Sc2NiGa in Fm-3m, no. 225, (331) slab
functional: r2SCAN
surface energy per unit area: 1.44 J/m^2

Ca2CuAlAs2Se in P2/m, no. 10
functional: DD-r2SCANH with spin-orbit coupling
computed bandgap: 1.43 eV

lead hafnate in Pnma, no. 62
functional: PBEsol
bulk modulus B: 172 GPa
expt.: PbHfO3 (orthorhombic perovskite, Pbam): bulk modulus = 142 GPa

tetragonal triiron boride in I-4, no. 82
functional: r2SCAN
volume: 9.8 Å³/atom

Cd(OH)2 in P-3m1
functional: r2SCAN+D4
layer exfoliation energy: 33.2 meV/Å^2
non-dispersion part of the exfoliation energy: 21.8 meV/Å^2

barium magnesium orthosilicate in P2_13, no. 198
functional: a learned potential, on slabs that it relaxed and DFT didn't
weighted surface energy ⟨γ⟩ from the Wulff construction (slabs optimised with an ML potential, not with DFT): 0.79 J/m^2
relative area of the predominant {hkl} family on the equilibrium crystal shape (ECS), from MLIP-optimized slabs without DFT reoptimization: 98 %
flatness of the Wulff polyhedron based on surface slabs relaxed only with a machine-learned force field: 1
equilibrium morphology elongation (slabs optimised with an ML potential, not with DFT): 1
equilibrium morphology sphericity (slabs optimised by ML potential, not by DFT): 0.85

SrYNiGa3 in I-4m2, no. 119
functional: r2SCAN
heat of formation: -0.60 eV atom⁻¹

double perovskite Sr2InSbO6
functional: r2SCAN
bulk modulus B: 153 GPa

SnNb6S14 in R3, no. 146
functional: r2SCAN+rVV10
volume: 20.1 Å³/atom

Ti4W8Au3 in I4mm, no. 107
functional: r2SCAN
net spin moment: 0.00 μB/atom

Zr5Si6Se4 in P4/n, no. 85
functional: r2SCAN
crystal density: 5.61 g/cc
E_hull (compound itself excluded from the hull): 77 meV atom⁻¹
cohesive energy: 5.45 eV atom⁻¹
D(E_F): 0.32 per eV per atom

NiPtP4 in P2_1/c, no. 14
functional: the study of doping limits (r2SCAN, against HSE06's band edges)
E_pin(p-type) − E_VBM: -0.85 eV
depth of the n-type pinning level below the bottom of the conduction band: -1.34 eV

Sr2CuTeF3 in P4/nmm, no. 129
functional: r2SCAN
net spin moment: 0.00 μB/atom

B1 niobium carbide, H interstitial (H_i)
functional: r2SCAN
volume change on inserting one H atom: 3.9 Å3
change in total magnetic moment of the cell on adding one H atom: 0.00 μB

PdAg2Te in Cmcm, no. 63
functional: r2SCAN
crystal density: 9.03 g/cc
E_hull (compound itself excluded from the hull): 91 meV atom⁻¹
cohesive energy: 3.13 eV atom⁻¹
D(E_F): 0.11 per eV per atom

MgGa2SnAs4 in I-42m, Ge on As's site
functional: the study of a defect (r2SCAN+rVV10, along one configuration coordinate)
defect electron-phonon coupling strength (Huang-Rhys S): 12.5
acceptor-related photoluminescence bandwidth (room temperature): 0.29 eV

calcite-type aluminum orthoborate
functional: HSE06
static k value: 8.2

ordered In0.9375Al0.0625N in I-43m, no. 217
functional: r2SCAN+rVV10
volume: 15.1 Å³/atom

LiAl5O2N4 in Pmc21
functional: r2SCAN
bulk modulus B: 161 GPa

Sr23LaPaTe7O48 in P-1
functional: r2SCANh
heat of formation: -2.67 eV atom⁻¹

Ti2Si3Se in Cmcm, no. 63
functional: r2SCAN
volume: 15.3 Å³/atom

YMgZr3N5 in C2/m, no. 12
functional: PBEsol
heat of formation: -1.72 eV atom⁻¹

Ga15TiSn7IrO40 in P1, no. 1
functional: r2SCANh
crystal density: 6.03 g/cc

SrSn2As2 in R-3m, no. 166, (0001) slab
functional: r2SCAN
ionisation energy: 3.95 eV